M05-2X predicts that rhombohedral Ca1 O3 Zr1 (space group R-3c) (lattice parameters set to SrZrO3 values) has a theoretical band gap of 8.6 eV.
Experimentally, BeS (F-43m) has a band gap of 5.5 eV. HSE06 hybrid DFT gives zinc-blende BeS (space group F-43m) a theoretical band gap of 4.2 eV.
rVV10 predicts that Y2H2TeSe3 (space group Pm) (remark: doubtful) has a directionally averaged hole effective mass (harmonic mean) of 0.447 m_e.
MS-B86bl predicts that tetragonal Ca2 Ge2 Ni1 Pt1 (space group P-4m2) has a theoretical band gap of 0.0 eV.
HSE06 hybrid DFT gives rhombohedral H6 Os1 Th1 (space group R-3m) a ΔEf of -0.5 eV per atom.
DFT (PBEsol) gives orthorhombic ordered Ba0.5Sr0.5SbO2Cl (space group Amm2) an electron effective mass of 0.72 m_e.
SevenNet-l3i5 (machine-learned potential) gives rhombohedral Cu1 N1 O3 (space group R-3c) a frequency of the lowest Γ-point optical mode (negative values denote imaginary frequencies) of -56.42 cm^-1.
HSE06+D3(BJ) gives trigonal Nb4 S9 Te1 Zr1 (space group P3m1) a ΔEf of -1.2 eV per atom.
HSE06 hybrid DFT gives Ti2WC2 (space group R3m) (remark: without LO-TO splitting) a highest-frequency Γ mode without LO–TO splitting of 716 cm^-1.
WC gives monoclinic Ba2BiTaO6 a cell volume per atom of 16 Å^3/atom.
PET-MAD-S 1.6 (machine-learned potential) predicts that monoclinic Ca6 S2 Se1 Te3 (space group C2) has a ΔEf of -2.1 eV per atom.
HSE06 hybrid DFT gives MgCu3B (space group Amm2) a frequency of the lowest Γ-point optical mode (negative values denote imaginary frequencies) of 59.12 cm^-1.